Simulation summary

formula, method, remark, result
"Fm-3m Al(100) on Pnma ZrGe(110), fit 4", r²SCAN+rVV10, -, work of separation 2.21 J/m2; shortest interatomic distance across the interface 2.58 Å; work function of Al minus that of ZrGe 0.655 eV
Au(111) in contact with ZnWO4(010) (wolframite structure), r²SCAN+rVV10, this method failed a lab check: a work of adhesion's change between two substrates, work of separation 0.590 J/m2; W_ad (capped at 2γ_metal) 0.588 J/m2; θ_c 121 °
α-AlAsO4(0001)/hexagonal MoSe2(0001) interface, r²SCAN+rVV10, -, work of separation 0.290 J/m2; shortest interatomic distance across the interface 2.88 Å; interface dipole (ID) 0.374 eV
"hexagonal V2AlC(0001)/hexagonal Zn(0001) interface, coincidence cell 2", r²SCAN+rVV10, -, work of separation 3.45 J/m2; shortest interatomic distance across the interface 2.48 Å; work function of V2AlC minus that of Zn 0.650 eV
fcc Ag(111)/tetragonal Sr4P2O(001) interface, r²SCAN+rVV10, this method failed a lab check: work of separation, work of separation 1.10 J/m2
Pm-3m TiRu(100) on P63mc CdS(11-20), r²SCAN+rVV10, this method failed a lab check: work of separation, work of separation 2.35 J/m2
trigonal SrMg2Sb2(10-11)/monoclinic CaTiSiO5(100) interface, r²SCAN+rVV10, -, work of separation 0.654 J/m2; shortest interatomic distance across the interface 1.96 Å; interface dipole (ID) -0.00357 eV
half-Heusler YNiSb(100)/cubic CsH(100) interface, r²SCAN+rVV10, -, work of separation 1.15 J/m2; shortest interatomic distance across the interface 1.58 Å; interface dipole (ID) 3.40 eV
cubic Li2Se(110)/zinc-blende AlSb(110) interface, r²SCAN+rVV10, -, work of separation 1.03 J/m2; shortest interatomic distance across the interface 2.53 Å; interface dipole (ID) -1.40 eV
Fm-3m Ag(111) on C2221 BaNb2O6(010), r²SCAN+rVV10, this method failed a lab check: work of separation, work of separation 0.615 J/m2
R-3m MgCN2(01-12) on Pmn21 Cu2MgSiSe4(110), r²SCAN+rVV10, -, work of separation 0.373 J/m2; shortest interatomic distance across the interface 2.13 Å; interface dipole (ID) -1.08 eV
rhombohedral Bi2Te3(0001)/monoclinic As2S3(010) interface, r²SCAN+rVV10, -, work of separation 0.258 J/m2; shortest interatomic distance across the interface 3.39 Å; interface dipole (ID) -0.0998 eV
γ′-Cu3Al(100)/hexagonal Ti2InN(0001) interface, r²SCAN+rVV10, -, work of separation 4.19 J/m2; shortest interatomic distance across the interface 2.49 Å; work function of Cu3Al minus that of Ti2InN 0.0222 eV
cubic ZrRu(111)/orthorhombic Cu3Ge(100) interface, r²SCAN+rVV10, -, work of separation 3.59 J/m2; shortest interatomic distance across the interface 2.47 Å; work function of ZrRu minus that of Cu3Ge -0.833 eV
"I4/mmm Rb2HgO2(001) on P63/mmc Li3P(10-11), fit 3", r²SCAN+rVV10, -, work of separation 0.718 J/m2; shortest interatomic distance across the interface 1.78 Å; interface dipole (ID) -2.24 eV
"tetragonal TiAlN2(001) [rock salt (100)]/rock-salt MgO(100) interface, coincidence cell 2", r²SCAN+rVV10, this method failed a lab check: work of separation, work of separation 0.649 J/m2